Formula, System, Method, Remark, Result
amorphous Al2O3 surface with an OH density of 7.2 nm⁻², "reaction O-[C4H11Si]* + MoCl5 → O-MoCl4* + [C4H11Si]Cl at a full inhibitor layer of butylsilane (bound by SiH3(nBu) + H* → SiC4H11* + H2; 2.7 per nm²), 10 Pa gas pressure, 1.11 nm² cell", transition-state theory on HSE06-D3(BJ)//r2SCAN+rVV10, not checked against measurements; an unconfirmed saddle; one patch of a glass that a learned potential made; the separated products may be too high; the slab has a lower form; with estimated vibrations, "log10(net TOF / s⁻¹) at 250 °C, without competing reactions 3.7; log10(net TOF / s⁻¹) at 400 °C, without competing reactions 2.7; log10(net TOF / s⁻¹) at 550 °C, without competing reactions 1.9"
"aminated monoclinic HfO2(001), with 3.8 bridging NH2 and 3.8 bridging OH per nm²", "reaction NH2* + aniline → NHPh* + NH3, 1.06 nm² cell, gas at 10 Pa", transition-state theory on HSE06-D3(BJ)//r2SCAN+rVV10, r2SCAN+rVV10 missed its lab check on sticking probabilities; the slab has a lower form, "log10(net TOF / s⁻¹) at 150 °C, without competing reactions 1.6; log10(net TOF / s⁻¹) at 250 °C, without competing reactions 1.2; log10(net TOF / s⁻¹) at 350 °C, without competing reactions 0.9; log10(net TOF / s⁻¹) at 450 °C, without competing reactions 0.7"
methylated amorphous SiO2 with 2.8 Si-CH3/nm² and 1.4 OH/nm² (model of SiOCH), "reaction O-H* + Ru(acac)3 → O-Ru(acac)2* + Hacac (Ru(acac)3 = tris(acetylacetonato)ruthenium) at a full inhibitor layer of bis(dimethylamino)dimethylsilane (bound by SiMe2(NMe2)2 + H* → SiC4H12N* + C2H7N; 0.7 per nm²), 10 Pa gas pressure, 1.45 nm² cell", transition-state theory on HSE06-D3(BJ)//r2SCAN+rVV10, not checked against measurements; crowded by its periodic images; one patch of a glass that a learned potential made; the slab may have a lower form; with estimated vibrations, "log10(net TOF / s⁻¹) at 150 °C, without competing reactions -23.9; log10(net TOF / s⁻¹) at 250 °C, without competing reactions -20.3; log10(net TOF / s⁻¹) at 350 °C, without competing reactions -17.8"
clean W(110) surface, "reaction AlMe2(OiPr) → AlC4H10O* + CH3* (AlMe2(OiPr) = isopropoxodimethylaluminium) at a full inhibitor layer of butanethiol (bound by BuSH → C4H9* + S* + ½ H2; 2.7 per nm²), less one molecule per cell,, 10 Pa gas pressure, 1.48 nm² cell", transition-state theory on rev-vdW-DF2//r2SCAN+rVV10, "not checked against measurements; the product can fall back, so it assumes a further step that takes 1 s; with estimated vibrations", "log10(net TOF / s⁻¹) at 150 °C, without competing reactions 0.6; log10(net TOF / s⁻¹) at 250 °C, without competing reactions 0.5; log10(net TOF / s⁻¹) at 350 °C, without competing reactions 0.3"
a-Si3N4 with 4.3 NH2/nm² and 4.3 NH/nm², "reaction N-H* + RuCp2 → N-Ru(C5H5)* + CpH (RuCp2 = bis(cyclopentadienyl)ruthenium) at a full inhibitor layer of acetic acid (bound by AcOH + NH2* → C2H3O2* + NH3; 4.3 per nm²), 10 Pa gas pressure, 1.16 nm² cell", transition-state theory on r2SCAN+rVV10, not checked against measurements; its edge-sharing tetrahedra may be unusually reactive; one patch of a glass that a learned potential made; the slab has a lower form; with estimated vibrations, "log10(net TOF / s⁻¹) at 150 °C, without competing reactions -30.8; log10(net TOF / s⁻¹) at 250 °C, without competing reactions -25.1; log10(net TOF / s⁻¹) at 350 °C, without competing reactions -21.1"
clean Cu(111) surface, "reaction Hf(OtBu)4 → Hf(OtBu)3* + OtBu* (Hf(OtBu)4 = tetrakis(tert-butoxo)hafnium) at a full inhibitor layer of acetylacetone (enol) (bound by Hacac → C5H7O2* + ½ H2; 2.7 per nm²), less one molecule per cell,, 10 Pa gas pressure, 1.48 nm² cell", transition-state theory on rev-vdW-DF2//r2SCAN+rVV10, "not checked against measurements; a product has no bond to the surface, and might desorb; an unconfirmed saddle; includes a rearrangement of the surface; the inhibitors move aside, over an unknown barrier; with estimated vibrations", "log10(net TOF / s⁻¹) at 150 °C, without competing reactions -4.6; log10(net TOF / s⁻¹) at 250 °C, without competing reactions -4.6; log10(net TOF / s⁻¹) at 350 °C, without competing reactions -4.5"
bare TiN(100), "reaction [C4H7O]* + Ru(EtCp)(dmpd) → dmpd* + [C4H7O]Ru(EtCp)* (Ru(EtCp)(dmpd) = (2,4-dimethylpentadienyl)(ethylcyclopentadienyl)ruthenium) at a full inhibitor layer of butanal (bound by butanal → C4H7O* + ½ H2; 5.6 per nm²), less one molecule per cell,, 1.78 nm² cell, gas at 10 Pa", transition-state theory on r2SCAN+rVV10, "not checked against measurements; a structure isn't fully relaxed; from a constrained structure, not a true saddle; the final products' energy is unknown; with estimated vibrations", "log10(net TOF / s⁻¹) at 150 °C, without competing reactions -50.5; log10(net TOF / s⁻¹) at 250 °C, without competing reactions -41.1; log10(net TOF / s⁻¹) at 350 °C, without competing reactions -34.7"
bare Ru(0001), "reaction HfCp(OMe)3 → C8H13HfO3* + H* (by C-H scission; HfCp(OMe)3 = (cyclopentadienyl)trimethoxohafnium) at a full inhibitor layer of bis(dimethylamino)dimethylsilane (bound by SiMe2(NMe2)2 → SiC6H17N2* + ½ H2; 1.9 per nm²), less one molecule per cell,, 1.57 nm² cell, gas at 10 Pa", transition-state theory on optB88-vdW//r2SCAN+rVV10, not checked against measurements; assumes that the H is carried off; with estimated vibrations, "log10(net TOF / s⁻¹) at 150 °C, without competing reactions 2.7; log10(net TOF / s⁻¹) at 250 °C, without competing reactions 1.0; log10(net TOF / s⁻¹) at 350 °C, without competing reactions -0.1"
Cu2O(100) with 5.6 bridging OH per nm² (a model of copper's native oxide), "reaction O-[C4H12NSi]* + MoCl5 → O-MoCl4* + [C4H12NSi]Cl at a full inhibitor layer of bis(dimethylamino)dimethylsilane (bound by SiMe2(NMe2)2 + H* → SiC4H12N* + C2H7N; 1.4 per nm²), less one molecule per cell,, 1.43 nm² cell, gas at 10 Pa", transition-state theory on HSE06-D3(BJ)//r2SCAN+rVV10, not checked against measurements; its electronic state is in doubt; with estimated vibrations, "log10(net TOF / s⁻¹) at 250 °C, without competing reactions -17.3; log10(net TOF / s⁻¹) at 400 °C, without competing reactions -10.5; log10(net TOF / s⁻¹) at 550 °C, without competing reactions -6.1"